First-principles data

crystal	system	functional	remark	energy of a shear domain wall (Frenkel-Kontorova model) [eV/nm]	energy of a tensile domain wall (Frenkel-Kontorova model) [eV/nm]	width of a tensile domain wall (Frenkel-Kontorova model) [nm]
bilayer of H-MoSTe (S-Mo-Te from the bottom) on H-MoSTe (Te-Mo-S from the bottom) sliding from AbA BcB to AbA CaC stacking	site order: bottom to top, uppercase = anion	LDA	not checked against measurements; rough, as the gap is nearly or fully closed	1.079	1.713	5.32
bilayer of HfSSe (Se-Hf-S from the bottom) on HfSSe (S-Hf-Se from the bottom) sliding from AbC AcB to AbC BaC stacking	site order: bottom to top, uppercase = anion	r²SCAN+rVV10	not checked against measurements	0.688	1.079	7.39
parallel-stacked AlTe bilayer (GaSe structure) along the AbbA BccB → AbbA CaaC sliding path	site order: bottom to top, uppercase = anion	LDA	not checked against measurements	0.696	1.131	6.23
antiparallel CdI2-type CaBr2 bilayer along the AbC AcB → AbC BaC sliding path	site order: bottom to top, uppercase = anion	optB86b-vdW	not checked against measurements; sensitive to the choice of valence shells	0.395	0.622	4.61